compound, case, functional, remark, result
aqueous Sn-O scission with the HF/H3O⁺ pair as the etchant (Sn(OH)3-OSn(OH)3 cluster for SnO2), "route starting with metal binding of the new group, in 1 M pre-associated etchant with 3 extra explicit solvent waters", LC-ωPBE-D3(BJ)/SMD//B3LYP-D4, "this method missed its lab check; includes the metal's uptake of water; the metal may hold too few waters; forms with a further bridge, which can be much lower, were left out", "G(reactant complex) − G(separated reactants) at 25 °C -113.0 kJ mol⁻¹; ΔG(separated reactants → TS1) for Sn-F formation with 2 H transfers at 25 °C -75.7 kJ mol⁻¹; relative free energy of the product complex (PC) at 25 °C, with the sum of the isolated reactants set to zero -127.2 kJ mol⁻¹"
Al–As bond oxidation in AlCl2(H2O)-AsH2 (AlAs cluster model) by aqueous Br2, "microsolvated by 3 additional H2O, c(etchant) = 1 mol/L, oxidation in multiple steps", r²SCAN-D4/SMD//B3LYP-D4, this method missed its lab check; includes the metal's uptake of water; the metal may hold too few waters, "G(reactant complex) − G(separated reactants) at 25 °C -11.6 kJ mol⁻¹; Gibbs energy of the intermediate relative to the separated reactants (with the bond whole and no new group other than water on the metal after the oxidant has split, 25 °C) -250.0 kJ/mol; G_rel(TS2) at 25 °C (Al–As bond rupture, isolated reactants = 0) -247.3 kJ mol⁻¹; relative free energy of the product complex (PC) at 25 °C, with the sum of the isolated reactants set to zero -292.1 kJ mol⁻¹"
the aqueous cleavage of the Zr-O bond of ZrF3-OZr(OH)3 (a cluster model of ZrO2) by HCl, "3 further explicit waters, etchant at 1 mol/L, its parts already together, a path on which the metal first binds the new group", PBE0-D3(BJ)/SMD//B3LYP-D4, "this method missed its lab check; includes the metal's uptake of water; the metal may hold too few waters; forms with a further bridge, which can be much lower, were left out", G(reactant complex) − G(separated reactants) at 25 °C -87.7 kJ mol⁻¹
aqueous cleavage of the Si-O bond of Si(OSiH3)2(O⁻)-OSiH3 (a cluster model of SiO2 in an alkali) by HF, "3 added explicit waters, c(etchant) = 1 mol/L, along the associative path", LC-ωPBE-D3(BJ)/SMD//B3LYP-D4, this method missed its lab check, "G(reactant complex) − G(separated reactants) at 25 °C -34.8 kJ mol⁻¹; free energy of the Si–F bond-forming transition state TS1 relative to the isolated reactants at 25 °C -8.3 kJ mol⁻¹; G_rel of the intermediate (adduct, 25 °C, separated reactants as reference) -26.9 kJ mol⁻¹; G_rel(TS2) at 25 °C (Si–O bond rupture, isolated reactants = 0) 22.3 kJ mol⁻¹; relative free energy of the product complex (PC) at 25 °C, with the sum of the isolated reactants set to zero -23.2 kJ mol⁻¹"
the aqueous cleavage of the Si-O bond of Si(NHSiH3)(OSiH3)(OH)-OSiH3 (a cluster model of silicon oxynitride) by HF, "3 further explicit waters, etchant at 1 mol/L, associative path", r²SCAN-D4/SMD//B3LYP-D4, this method missed its lab check, G(reactant complex) − G(separated reactants) at 25 °C 14.4 kJ mol⁻¹
H2PO4⁻-induced splitting of Si(CH3)3-NHSiH3 (SiCN model cluster) at its Si–N bond under aqueous conditions, "extra explicit H2O: 3, etchant: 1 mol/L, pathway: direct, no adduct", LC-ωPBE-D3(BJ)/SMD//B3LYP-D4, this method missed its lab check, "G(reactant complex) − G(separated reactants) at 25 °C 15.0 kJ mol⁻¹; free-energy barrier from the separated reactants for Si–O bond formation and Si–N bond cleavage at 25 °C 83.5 kJ mol⁻¹; relative free energy of the product complex (PC) at 25 °C, with the sum of the isolated reactants set to zero -30.0 kJ mol⁻¹"
aqueous oxidation of the Si-Si bond of SiH2-SiH2 in the ring SiH2(SiH2)5 (a cluster model of amorphous silicon) by peracetic acid, "3 extra explicit waters, c(etchant) = 1 mol/L, oxidation in one step", ωB97M-V/SMD//B3LYP-D4, this method missed its lab check, "G(reactant complex) − G(separated reactants) at 25 °C 25.4 kJ mol⁻¹; relative Gibbs energy of the TS referenced to separated reactants (2 Si-O bonds formed, Si-Si bond broken, O-O bond broken, 4 H transferred, 25 °C) 117.4 kJ mol⁻¹; relative free energy of the product complex (PC) at 25 °C, with the sum of the isolated reactants set to zero -457.3 kJ mol⁻¹"
"cleavage of the SiH(OH)-Si back bond (the Si-Si bond) by aqueous HF and H3O⁺ on an edge of a ten-atom Si cluster capped with H, representing a Si(100) face", "1 M pre-complexed etchant, +3 explicit H2O, associative route", r²SCAN-D4/SMD//B3LYP-D4, this method missed its lab check, "G(reactant complex) − G(separated reactants) at 25 °C 21.0 kJ mol⁻¹; Gibbs free energy difference ΔG at 25 °C of transition state 1 (Si-F formation accompanied by H transfer) with respect to the sum of the isolated reactants 73.0 kJ mol⁻¹; G_rel of the intermediate (adduct, 25 °C, separated reactants as reference) 67.9 kJ mol⁻¹; Gibbs energy at 25 °C of the second activated complex (Si–Si bond scission and 2 hydrogen transfers) taking the separated reactants as zero 102.6 kJ mol⁻¹; relative free energy of the product complex (PC) at 25 °C, with the sum of the isolated reactants set to zero -60.1 kJ mol⁻¹"